| Crystal | Space group | Method | Result |
|---|---|---|---|
| BaRh2B2 | I4/mmm | MACE-MPA-0 (machine-learned potential) | E_f -0.5 eV/atom |
| IrAlO4 | Cmmm | SevenNet-l3i5 (machine-learned potential) | bulk elastic modulus 219 GPa |